- C2H12FFeN6O8S2 [C2/c, No. 15]: hybrid DFT (HSE06) calculated band gap 3.27 eV
- bcc Sb: r2SCAN+rVV10 Fermi-level DOS projected onto Sb 5s orbitals (per eV per Sb atom) 0.041, Fermi-level DOS projected onto Sb 5p orbitals (per eV per Sb atom) 0.52
- CaRh4Ge6 [I-42m]: DFT (r2SCAN) interband imaginary permittivity ε″ at 3 eV 19, interband imaginary permittivity ε″ at 5 eV 9.3
- Pd7MgAs2 [I4/mmm, No. 139]: DFT (r2SCAN) ħω_p (intraband, unscreened) 4.20 eV, smallest principal Drude plasma energy ħω_p 4.07 eV, −ε_1/ε_2 at 633 nm 0.37, fraction of incident sunlight absorbed by an opaque specimen 39 %, visible light transmittance of a 10 nm film 27 %, width of the hyperbolic region 0.00 eV
- Y4Pd3Cu [Pmm2]: DFT (r2SCAN) interband imaginary permittivity ε″ at 3 eV 8.0, interband imaginary permittivity ε″ at 5 eV 6.5
- ordered SrIn0.5Ga0.5 [P21/m, No. 11]: DFT (r2SCAN) slope of ln(magnetic moment) vs. ln(volume) 0.86, bulk modulus (K) 28.8 GPa
- PtNaCsCl6 [P312, No. 149]: r2SCAN+rVV10 hole effective mass m_h* in the (001) plane 7.6 m0, c-axis hole effective mass 15 m0
- IrPt2S6 [C2/m, No. 12]: r2SCAN+rVV10 ħω_p (intraband, unscreened) 1.78 eV, smallest principal Drude plasma energy ħω_p 1.13 eV, ħω of the lowest plasmon 21.95 eV, fraction of incident sunlight absorbed by an opaque specimen 64 %, visible light transmittance of a 10 nm film 38 %, width of the hyperbolic region 0.00 eV
- V2Tl3Cl9 [Cm, No. 8]: r2SCAN+U+rVV10 net spin moment 0.14 μB/atom
- NiGd [Cmcm, No. 63]: DFT (r2SCAN) elastic constant C44 32.2 GPa, elastic constant C55 23.7 GPa, elastic constant C66 23.4 GPa
- Zn4CuFe [Cmmm, No. 65]: DFT (r2SCAN) plasma energy 6.81 eV, root-mean-square Fermi velocity 8.85 ×10⁵ m/s, bulk resistivity × electron mean free path 10.8 ×10⁻¹⁶ Ω m², ħω_p,min 6.52 eV, max. plasma freq. 7.00 eV, electrical resistivity times electron mean free path (ρ·λ) for transport along the best axis 9.80 ×10⁻¹⁶ Ω m²
- Mn5Dy12C15 [P-62m, No. 189]: DFT (r2SCAN) total magnetic moment without the 4f contribution 2.5 μB per formula unit, magnetisation excluding the 4f contribution 0.061 T, P(E_F) in % without 4f magnetic moments -30
- C14H19NO2 [P21]: r2SCAN+rVV10 formation enthalpy -0.19 eV/atom
- CuSbTe2 [R-3m, No. 166]: r2SCAN+rVV10 atomic volume 25.2 A^3/atom
- Rb2Mg2InCl7 [I4/mmm]: r2SCAN+rVV10 formation enthalpy -2.07 eV/atom
- CaLi2Rb2Br6 [C2/m, No. 12]: r2SCAN+rVV10 energy separation between the two highest valence bands 0.05 eV